Crystal, Symmetry, Case, measured, Functional, Remark, Result
rhombohedral TiNbCN, R3m, on the lattice of ZrNbCN, -, PBE, -, density of states N(E) averaged over approximately E_F ± 0.2 eV 0.398 states/eV per atom; average Fermi velocity 5.544 10⁵ m/s
hexagonal BN, P-6m2, -, "BN (cubic, F-43m): shear modulus = 409 GPa; BN (phase not stated): Young's modulus = 33.9 GPa (ceramic, 296 K, hot-pressed, perpendicular orientation)", rev-vdW-DF2, -, Voigt–Reuss–Hill shear modulus 96.28 GPa; polycrystalline Young's modulus (Hill) 234.9 GPa; elastic stiffness constant C11 888.9 GPa; elastic stiffness constant C12 201.1 GPa; elastic stiffness constant C13 -0.68 GPa
rhombohedral ordered Ta0.5Nb0.5, R-3m, -, -, LDA, -, density of states N(E) averaged over approximately E_F ± 0.2 eV 1.382 states/eV per atom; average Fermi velocity 4.768 10⁵ m/s
monoclinic PdPt3Ge4, Pm, -, -, PET-OMat-S (machine-learned potential), -, cell volume per atom 16.8 Å3/atom
cubic Tl2RbBiI6, Fm-3m, -, -, SevenNet-0 (machine-learned potential), -, lowest zone-center optical phonon frequency (negative if imaginary) -27.91 1/cm
tetragonal SmCo2Ge2, I4/mmm, -2.4% biaxial strain in the (001) plane, -, PBEsol, -, magnetic moment per atom 1.16 μB per atom
ZrMo2O8, -, "ultrathin sheet, +0.5% biaxial strain in its plane", -, PBE, -, ionization potential (IP) 8.78 eV
rhombohedral InAlTe3, R-3, -, -, PBE, doubtful, density of states N(E) averaged over approximately E_F ± 0.2 eV 0.021 states/eV per atom